When Mg on Hf's site in HfZrO4 (Pc) (polar orthorhombic phase, Hf and Zr in alternate (001) planes, charge -1, spin 1/2, about C1 symmetry, nucleus: Hf with 7 O at 2.03 to 2.26 Å, 2.26 Å from the atom with the most spin) is calculated with r²SCAN on HSE06 geometries, the N↑ − N↓ in the atom's Voronoi cell is -0.012 electrons.
When Pd5HgAs (P4/mmm) (cell and coordinates from the r²SCAN meta-GGA) is calculated with r²SCAN + Boltzmann transport with a constant relaxation time (remark: this method missed its lab check on Hall coefficients for a constant mean free path; a component's sign depends on the scattering that is assumed), the weak-field ordinary Hall coefficient at 295 K with the magnetic field along the a axis is 0.805 ×10⁻¹⁰ m³/C, the low-field ordinary Hall coefficient R_H at 295 K for B ∥ c is -1.06 ×10⁻¹⁰ m³/C and the direction-averaged initial slope dρ_H/dB of the ordinary Hall resistivity at 295 K (negative if electron-like) is 0.182 ×10⁻¹⁰ m³/C.
We ran HSE06 hybrid DFT on interstitial Rh in monoclinic HfO2 (P21/c) (net spin 1 μB at charge +2 and 0 μB at charge +1) (remark: such values missed their lab check) and found that its relaxation energy in charge state +2, from the equilibrium geometry of charge state +1 is 0.91 eV, its Huang–Rhys factor on the q = +2 potential energy surface, starting from the q = +1 structure is 25, its 1D effective phonon energy ħΩ, charge +2, +2/+1 CCD is 30 meV, its relaxation energy in charge state +1, from the equilibrium geometry of charge state +2 is 0.98 eV, its Huang–Rhys factor on the q = +1 potential energy surface, starting from the q = +2 structure is 25 and its 1D effective phonon energy ħΩ, charge +1, +2/+1 CCD is 32 meV.
When the acetic acid-assisted cleavage of the Si-Si bond in the Si model cluster SiH(SiH3)2-SiH3 by HF in water (microsolvated by 3 additional H2O, c(preassociated etchant) = 1 mol/L, associative path) is calculated with LC-ωPBE-D3(BJ)/SMD//B3LYP-D4 (remark: this method missed its lab check), the Gibbs free energy of the reactant complex relative to the separated reactants at 25 °C is 30.6 kJ mol⁻¹, the Gibbs free energy of the first transition state (Si-F bond formation and 3 H transfers) relative to the separated reactants at 25 °C is 99.6 kJ mol⁻¹, the free energy of the adduct intermediate relative to the isolated reactants at 25 °C is 91.0 kJ mol⁻¹, the relative Gibbs free energy of transition state 2 at 25 °C (Si–Si bond cleavage and H transfer, separated reactants taken as zero) is 137.6 kJ mol⁻¹ and the Gibbs free energy of the product complex relative to the separated reactants at 25 °C is -28.8 kJ mol⁻¹.